First-principles data

Bi5Se8 (bismuth selenide) (space group #216)
functional: r2SCAN
a-axis lattice constant: 12.07 Å
ρ_calc: 6.331 g/cm3
mean NN distance: 2.800 Å
shortest interatomic distance: 2.726 Å

SnZn2Sb2 (tin zinc antimonide) (space group #108)
functional: r2SCAN
lowest zone-center optical phonon frequency (negative if imaginary): -49.58 cm⁻¹